{"compound": "ScAlN2", "space_group": "R3m", "system": "-3% biaxial strain in the (11-20) plane, other dimensions held", "method": "HSE06", "calculated smallest valence-to-conduction band gap at the same k-point [eV]": 4.380}